Within HSE06, the complex formed by a native O interstitial and a native O interstitial in HfO2 (hafnium dioxide) (Pca21, No. 29) (+1 charge state, S = 1/2, symmetry close to C1) (remark: this charge is never the stable one; the electron may be partly the host's own) is found to have a total net spin on hafnium atoms of -0.01 electrons and a total net spin on oxygen atoms of 1.01 electrons.